Computed values

Calculations on PtInF7 (space group P2_1/c, no. 14) with r2SCAN yield an electron effective mass of 1.10 mₑ.

With r2SCAN, we obtain for BaBe2CdH8 (space group P-3m1, no. 164) a formation energy per atom of -0.20 eV/atom.